Computed values

r²SCAN gives Sr3Ag4Ge4 (Immm) a volume-normalized absorption cross section of a small nanosphere in water (400–700 nm) of 21 μm²/μm³ and a volume-normalized absorption cross section of a small nanosphere in water (700–1350 nm) of 12 μm²/μm³.
r2SCAN+rVV10 gives Y5Co2Te2 (Cmcm) a total DOS at the Fermi energy calculated with SOC of 0.65 per eV per atom.